DFT results

PBE gives a (10$\bar{1}$0) slab of CoGe$_{2}$ [P$\bar{3}$m1] (10.5 Å film) a mean NN distance of 2.349 Å, a slab thickness between the outermost nuclei of 9.156 Å and a minimum nearest-neighbour distance of 2.323 Å.
PBEsol gives a (100) slab of IrPdSi$_{2}$ [Pmn2$_{1}$] (3.5 Å film) a mean NN distance of 2.353 Å, a slab thickness between the outermost nuclei of 2.384 Å and a minimum nearest-neighbour distance of 2.353 Å.
PBEsol gives a (110) film of InN (about 8 Å thick, with Y for the outermost In) a mean NN distance of 2.257 Å, a thickness excluding van der Waals radii of 6.550 Å and a nearest-neighbor distance between a substituted site and the rest of the film of 2.238 Å.
PBEsol gives a thin (111)-oriented layer of Sn (about 8 Å thick, with Ge for the outermost Sn) a mean NN distance of 2.952 Å, a thickness excluding van der Waals radii of 4.466 Å and a nearest-neighbor distance between a substituted site and the rest of the film of 2.952 Å.